trigonal Ti6CN2 in P-31m | HISS (remark: doubtful) | volume per atom 12.3 Å³/atom